Calculated properties

compound, symmetry, system, method, remark, full width at half maximum of the emission band at 300 K for electron capture at charge +1 [eV]
Zn2GaO2N, Cmc21, Ni on Zn's site, r2SCAN with HSE06 band edges, further charges may be stable, 0.48